Simulation summary

Calculations on a missing tantalum atom neighboring cobalt incorporated on the tantalum sublattice (v(Ta)–Co(Ta)) in θ-tantalum mononitride (ground-state configuration along the migration path) with r²SCAN (remark: a rival form or path lies close; not checked against measurements) yield an Ω_rel of -6.6 Å³.
With LAK on r2SCAN geometries, we obtain for InSb (space group F-43m) doped with 2.3×10²⁰ cm⁻³ Cd occupying 1.56% of the In sublattice (neutral dopant repeated periodically, cell clamped at the dopant-free r2SCAN+rVV10 lattice, SO coupling ignored) (remark: not checked against measurements) a doped-to-undoped band velocity ratio at the Fermi surface, corrected for supercell band folding of 0.98, a Fermi-surface spectral weight of the unfolded band of 96 %, a site-projected band weight on Cd (Fermi surface) of 1.0 % and a projection of the pristine host band onto the atom the dopant replaces, at the Fermi surface of 0.3 %.
With transition-state theory on r2SCAN+rVV10 with PBEsol's prefactor, we obtain for a single magnesium adatom at a close-packed step of Rh(100) (remark: this method missed its lab check on barriers; the program warned about an electronic state; the slab's magnetism may be an artefact) a jump rate per path over the step edge to the lower terrace at 25 °C of 0.00029 s⁻¹, a jump rate per path over the step edge to the lower terrace at 100 °C of 0.55 s⁻¹, a jump rate per path over the step edge to the lower terrace at 250 °C of 2900 s⁻¹ and a jump rate per path over the step edge to the lower terrace at 400 °C of 340000 s⁻¹.
Calculations on gallium incorporated on the germanium sublattice neighboring gallium incorporated on the germanium sublattice (Ga(Ge)–Ga(Ge)) in tetragonal germania (lowest formation energy configuration for each q) with DD-r2SCAN (remark: the supercell may bias an open shell's anisotropy; not checked against measurements) yield a lowest diagonal component of the elastic dipole tensor in its principal axes, for charge state -1 and a Fermi level at the valence band edge (positive if it swells the crystal) of 5.8 eV, a middle eigenvalue of the elastic dipole tensor, charge state -1, EF at the valence band maximum (positive for lattice expansion) of 14.2 eV and an elastic dipole tensor, max. principal value (q = -1, EF at VBM, > 0 for expansion) of 15.8 eV.
With HSE06 on r2SCAN geometries, we obtain for an O atom (neighbours Ga at 1.90 Å (which has 4 O), Ga at 1.99 Å (5 O), In at 2.14 Å (6 O), In at 2.60 Å (5 O); 2.51 Å from the defect) at an O vacancy (charge 0; the missing O was bonded to 1 In and 2 Ga; nearest metals Ga at 1.3 Å, In at 1.9 Å, Ga at 2.0 Å, Zn at 3.3 Å and Ga at 3.4 Å) in amorphous multicomponent oxide with In, Ga and Zn cations in a mole ratio of 1:4:1 (remark: such values missed their lab check; a learned potential made the glass) a ¹⁷O quadrupole coupling constant (C_Q) of 3.51 MHz and an electric field gradient asymmetry parameter of 0.46.
With r²SCAN, we obtain for La on Al's site next to interstitial H in α-Al2O3 (space group R-3c) (in its lowest form at each charge) (remark: not checked against measurements) a lowest diagonal component of the elastic dipole tensor in its principal axes, for charge state -1 and a Fermi level at the valence band edge (positive if it swells the crystal) of 13.8 eV, a middle eigenvalue of the elastic dipole tensor, charge state -1, EF at the valence band maximum (positive for lattice expansion) of 44.7 eV and an elastic dipole tensor, max. principal value (q = -1, EF at VBM, > 0 for expansion) of 58.3 eV.
With HSE06, we obtain for Ge on Pb's site in rock-salt PbSe (space group Fm-3m) a Ge–Se nearest-neighbour bond length for charge 0 of 2.61 Å and a Δr(Ge) from the lattice site, q = 0 of 0.31 Å.
Calculations on lead incorporated on the aluminum sublattice (Pb(Al)) in Al4Sb3As (space group P-43m) (ordered alloy, chemical potentials referenced to the elemental phases) with r2SCAN+rVV10 with HSE06 band edges (remark: not checked against measurements) yield a defect formation energy at mid-gap of 1.31 eV and an equilibrium charge state for a mid-gap Fermi level of 1 e.
With r²SCAN, we obtain for La on Ca's site in CaF2 (space group Fm-3m) (net spin 0 μB at charge +1 and 1 μB at charge 0) (remark: from an extrapolated curve; such values missed their lab check) a reorganization energy in charge state 0, from the optimized geometry of charge state +1 of 1.47 eV and a Huang–Rhys S of the final charge state 0 after a vertical transition at the geometry of charge state +1 of 36.
Calculations on the band of the Hf-O stretch of OH bonded to two Hf (mixed with the bend of OH bonded to two Hf; the higher in wavenumber of 2 such; one mode per cell) at the reacting site after the step O-H* + HfBr4 → O-HfBr3* + HBr on HfO2(-111) (monoclinic, hydroxylated, terminal OH 2.3/nm², bridging OH 2.3/nm²) (supercell cross-section 1.3 nm²) with rev-vdW-DF2 (remark: not checked against measurements; the product may have lower forms; less sure, as it couples to atoms that were held) yield an absolute IR intensity A per cell (E-field perpendicular to the surface) of 0.2 km/mol.
With RPBE on r2SCAN geometries, we obtain for platinum in place of an tungsten atom in amorphous W39Si23N38 (mean of the per-site values) (remark: not checked against measurements; a learned potential made the glass) a substitution energy with bulk Pt and bulk W as reference states of -0.24 eV.
Calculations on the reaction Al-O-H* + AlMe3 → Al-O-AlMe2* + CH4 (next cycle's ligand exchange; following O-H* + AlMe3 → O-AlMe2* + CH4 and then O-AlMe2* + H2O → O-AlMe(OH)* + CH4 and then O-AlMe(OH)* + H2O → O-Al(OH)2* + CH4; the grafted Al is bonded to one O and one OH of the surface) on low-cristobalite SiO2(101) carrying 4.9 single (Q³) SiOH groups per 100 Å² (slab area 1.63 nm² per cell) with r2SCAN+rVV10 (remark: the reference surface relaxed to a lower form; the starting fragment isn't quite the equation's) yield a highest occupied level of the slab relative to the vacuum level before the reaction of -7.58 eV, a slab LUMO energy relative to vacuum before the reaction step of -1.37 eV and a change in outward electric dipole moment per cell on forming the activated complex from the unreacted surface of -0.10 e Å.
With transition-state theory with Eckart tunneling on r2SCAN-D4//ωB97X-D3(BJ), we obtain for the gas-phase abstraction Ni(EtCp)2 + CH3 → Ni(cyclo[C(CHCH3)CHCHCHCH])(EtCp) + CH4 (remark: not checked against measurements; spin-contaminated; part of the path wasn't followed, so the barrier may be higher) a log10 k_HPL at 100 °C (k in cm³/molecule/s) of -14.2, a log10 k_HPL at 200 °C (k in cm³/molecule/s) of -14.1, a log10 k_HPL at 300 °C (k in cm³/molecule/s) of -14.0 and a log10 k_HPL at 400 °C (k in cm³/molecule/s) of -13.8.
With RPBE//rev-vdW-DF2, we obtain for the reaction HI* → H* + I* on Ir(111) precovered with 1.9 (Cp) per nm² (cell cross-section 1.61 nm^2) (remark: the layer rearranges into a lower form than its reference; the layer has a lower arrangement that the search missed; counts from the reactant's rearranged layer; the top may be too high, as its layer is in a higher form than the reactant's; the saddle is mainly another motion than the bond's breaking) a barrier height from the adsorbed reactant to the transition state of 0.31 eV.
With RPBE//rev-vdW-DF2, we obtain for SiH2I2 adsorbed on Si-terminated MnP-structured RhSi(011) (b < a < c) precovered with 12.6 Si nm⁻² (cell cross-section 1.58 nm^2) (remark: the same calculation in rev-vdW-DF2 missed its lab check on clean surfaces; the search may have missed a lower arrangement of the layer) an adsorption energy ΔE_ads (exothermic negative) of 0.29 eV.
With ωB97X-D3(BJ), we obtain for the activated complex of the bimolecular gas-phase abstraction in which IrCl(CO)3 and CH3 react to form Ir(CO)3 and CH3Cl (on the doublet potential energy surface) an absolute value of the imaginary frequency of 548 cm⁻¹, a net Hirshfeld charge on the first reactant moiety of -0.05 e and a Nα − Nβ on the first reactant fragment of 0.53.
Calculations on silver in an interstitial position (Ag(i)) in luzonite-type Ga3AlAs4 (ordered alloy, chemical potentials referenced to the elemental phases) with rev-vdW-DF2 with HSE06 band edges (remark: a lower state may be missing; not checked against measurements) yield a defect formation energy at mid-gap of 2.07 eV and an equilibrium charge state for a mid-gap Fermi level of 1 e.
Calculations on polar orthorhombic ZrO2 (Pca2₁) with C on 1.56% of anion sites, charge-compensated by vacancies on 1.56% of O sites (Pbcm-mediated uniform switching, O displaced through the metal planes, Zr32CO62 supercell, no external stress) with HSE06 on r2SCAN+rVV10 geometries yield a theoretical bandgap energy (at the transition state) of 2.59 eV.
With RPBE + harmonic transition-state theory on rescaled rev-vdW-DF2 geometries and vibrations, we obtain for outward diffusion of S at the Si-terminated C49-TiSi2(021) surface (axes a < c < b, 1.2 S atoms/nm², from its most stable site 2.37 to 4.73 Å deep to that up to 2.37 Å deep) (remark: not checked against measurements; the real surface would probably be partly covered by its own adatoms; metastable, as a structure with a displaced host atom lies over 1 eV lower) a rate constant at 200 °C expressed as log₁₀(k/s⁻¹) of 3.2, a rate constant at 300 °C expressed as log₁₀(k/s⁻¹) of 4.9 and a rate constant at 400 °C expressed as log₁₀(k/s⁻¹) of 6.1.
Calculations on the reaction Si-N-H* + WF6 → Si-N-WF5* + HF (next cycle's ligand exchange; following N-H* + SiCl4 → N-SiCl3* + HCl and then N-SiCl3* + NH3 → N-SiCl2(NH2)* + HCl and then N-SiCl2(NH2)* + NH3 → N-SiCl(NH2)2* + HCl and then N-SiCl(NH2)2* + NH3 → N-Si(NH2)3* + HCl; the grafted Si is bonded to one NH of the surface) on β-Si3N4(0001) functionalized with 6.0 NH2 and 6.0 NH per square nanometer (slab area 1.50 nm² per cell) with transition-state theory on HSE06-D3(BJ)//r2SCAN+rVV10 (remark: r2SCAN+rVV10 missed its lab check on barriers) yield a log10(k/s⁻¹) from the adsorbed state at 300 °C of 4.5 and a log10(k/s⁻¹) from the adsorbed state at 400 °C of 5.8.
Calculations on nitrogen in an interstitial position (N(i)) in tungsten semicarbide (space group P-31m) (N at its most stable position, relative to N2 gas) with RPBE on rescaled r2SCAN geometries (remark: not checked against measurements; the lowest interstitial has a host atom off its site, which may take a high barrier to reach; in the undisturbed crystal it would dissolve less, bind to vacancies more strongly and perhaps move faster) yield an E_sol (no ZPE) of 1.43 eV and an E_sol incl. r2SCAN ZPE of 1.46 eV.
With LDA, we obtain for Nd-doped polar orthorhombic ZrO2 (Pca2₁) with Nd on 6.25% of cation sites and charge-compensating vacancies on 1.56% of O sites (Zr30Nd2O63 SQS (one configuration), (111) film strained biaxially by +2%, collective polarization reversal, anions crossing the cation planes, Pbcm-mediated) (remark: the same calculation in r2SCAN+rVV10 missed its lab check; real films switch at far lower fields) an intrinsic coercive field from max. dE/dP along the path, forward switching of 17.5 MV/cm and an Ec (intrinsic, max. path slope, backward) of 16.2 MV/cm.
Calculations on zinc incorporated on the gallium sublattice neighboring tin incorporated on the gallium sublattice (Zn(Ga)–Sn(Ga)) in monoclinic gallium(III) oxide (lowest formation energy configuration for each q) with HSE06 (remark: the pair may not be bound; the supercell may bias an open shell's anisotropy; its two charges lie on unlike sites or axes; not checked against measurements) yield a CTL (+2/+1) referenced to the valence band edge, cell volume changed hydrostatically by -1.5% of 0.314 eV, a CTL (+2/+1) referenced to the valence band edge, cell volume changed hydrostatically by +1.5% of 0.392 eV, a thermodynamic transition level ε(+2/+1) relative to the valence band maximum under -2% biaxial strain in the (001) plane of 0.212 eV, a (+2/+1) charge transition level above the VBM at -1% strain under uniaxial stress along [100] of 0.310 eV and a (+2/+1) charge transition level above the VBM at +1% strain under uniaxial stress along [100] of 0.396 eV.
With r²SCAN, we obtain for an In atom (bonded to 6 O; to 5 O without the defect; 2.75 Å from the defect) at interstitial H (charge -1; as a hydroxyl; nearest metals Zn at 2.4 Å, Zn at 2.7 Å, Zn at 2.7 Å, In at 2.8 Å and In at 2.9 Å) in amorphous In-Zn oxide (In:Zn = 1:3) (remark: such values missed their lab check, which had only other elements; a learned potential made the glass; it may ionize in a larger cell; metals trap two of the electrons, and in HSE06 such forms are almost never as stable as charge +1; includes a lasting rearrangement of the glass) a ¹¹⁵In quadrupole coupling C_Q (eQV_zz/h) of 94 MHz and an electric field gradient asymmetry parameter of 0.89.
With LAK on r2SCAN geometries, we obtain for an In atom (bonded to 5 O and 2 H; to 6 O without the defect; 1.94 Å from the defect) at an O vacancy holding two H (charge 0; as two H on metals; the missing O was bonded to 3 In and 1 Zn; nearest metals In at 2.1 Å, In at 2.1 Å, Zn at 2.3 Å, In at 2.5 Å and Zn at 2.9 Å) in amorphous multicomponent oxide with In, Ga and Zn cations in a mole ratio of 3:1:1 (remark: such values missed their lab check, which had only other elements; a learned potential made the glass) a ¹¹⁵In quadrupole coupling C_Q (eQV_zz/h) of -106 MHz.
With r2SCAN+rVV10, we obtain for the etch step (*Ge)GeF3 + H2O(g) → *GeH + GeF3(OH)(g) (H2O breaking the last Ge-Ge back bond; once the site has reacted with 2 F2) on F-terminated Ge(100)-(2×1) (one F per dimer atom) (supercell cross-section 1.28 nm²) (remark: this method missed its lab check on barriers; a barrierless path may exist; a higher saddle may lie on the way; may include the relief of strain in an etched pit; other bonds change too; the saddle covers only a later part of the step; the saddle covers only part of the step) a reverse activation energy relative to the adsorbed products of 0.84 eV.
With harmonic transition-state theory on rev-vdW-DF2, we obtain for the reaction Ru(dmbd)(CO)3* → Ru(CO)3* + dmbd* on Ru(0001) precovered with 3.8 CO per nm² (1.59 nm² cell, dmbd: 2,3-dimethylbutadiene) (remark: this method missed its lab check on clean surfaces' barriers; a ligand is bound by another atom than usual; an adsorbed state may be short-lived; the barrier may be far too high, as the top wasn't joined to the reactant; no saddle, as the path falls straight to the products; may be too fast, as any rise to the separated fragments isn't counted) a log10 of the forward rate constant in s⁻¹ at 200 °C of 6.7, a log10 of the forward rate constant in s⁻¹ at 300 °C of 7.9 and a log10 of the forward rate constant in s⁻¹ at 400 °C of 8.8.
With ωB97X-D3(BJ), we obtain for the ligand-exchange pathway from SnCl4 + SiF4 to SnCl3F + SiClF3 in the gas phase a ΔS of reaction at 1 bar and 298 K of 25.8 J/(mol K) and a change in zero-point energy on reaction of -1.4 kJ mol⁻¹.
With collision-limit rate theory on PW6B95-D3(BJ)//ωB97X-D3(BJ), we obtain for the gas-phase protolysis Cu(dmap)2 + H2O2 → Cu(dmap)(OOH) + Hdmap (Hdmap: 1-dimethylamino-2-propanol, dmap: 1-dimethylamino-2-propoxide) (remark: the same calculation in ωB97M-V missed its lab check on rates; no saddle was found, and the real rate may be far lower) a log10 of an upper limit on the rate constant (cm³ molecule⁻¹ s⁻¹) at 100 °C in the high-pressure limit of -15.7, a log10 of an upper limit on the rate constant (cm³ molecule⁻¹ s⁻¹) at 200 °C in the high-pressure limit of -13.8, a log10 of an upper limit on the rate constant (cm³ molecule⁻¹ s⁻¹) at 300 °C in the high-pressure limit of -12.6 and a log10 of an upper limit on the rate constant (cm³ molecule⁻¹ s⁻¹) at 400 °C in the high-pressure limit of -11.7.
With PBEsol on HSE06 geometries, we obtain for scandium incorporated on the tin sublattice (Sc(Sn)) in tetragonal rutile stannic oxide (charge +1, spin 1, about C2v symmetry, nucleus: Sn with 6 O at 2.06 to 2.08 Å, 3.61 Å from the atom with the most spin, mean of 4 alike) (remark: not a gapped ground state in this method; the isotropic part lacks core polarization) an isotropic ¹¹⁹Sn hyperfine coupling constant A_iso of 21.4 MHz and an axial component b of the tin-119 hyperfine tensor (A∥ = A_iso + 2b) of -0.50 MHz.
With r2SCAN+rVV10, we obtain for the reaction H2(g) → H* + H* (dissociative adsorption) at the two atoms of one dimer (bare As and bare As) on clean InAs(001)-β2(2×4) (the dimer is a top one, 2.96 nm² cell) (remark: this method missed its lab check on barriers) an energy barrier measured from the adsorbed state of 2.30 eV, an apparent activation energy (TS relative to the separated reactants) of 2.21 eV, a backward reaction barrier of 1.44 eV and an overall energy barrier (largest rise from any state to a later one) of 2.30 eV.
Calculations on V_O in a-In-Zn-O (In:Zn = 1:1) (mean over 3 sampled sites, local environment of O: 3 In + 1 Zn) with HSE06 (remark: a learned potential made the glass; not checked against measurements; the RPA puts such levels lower in energy; leaves out sites that trap nothing; some of its traps are shallow in r2SCAN, and may ionise in a larger cell) yield a (2+/0) CTL below the CBM of -0.27 eV.